First-principles data

Calculations on ZnInAlS₄ (R3m) with r2SCAN+rVV10 yield an enthalpy of formation of -0.94 eV per atom.
Calculations on Mg2FeTa2O8 (C2/c) with r2SCAN+U yield an average volume per atom of 11.3 Å³/atom.
With DFT (r2SCAN), we obtain for Co₆AlGe (P4/mmm) a maximum local moment m_max of 1.99 μ_B, a magnetisation μ_0M of 1.19 T, an absolute spin polarisation at the Fermi level of 13 % and an energy advantage of parallel spin alignment over the best alternative arrangement of 149 meV per magnetic atom.
With r2SCAN, with independent particles, we obtain for MoAl12 (Im-3) a k_film(248 nm) of 3.25 and a Re(ñ) of the film at 248 nm of 1.03.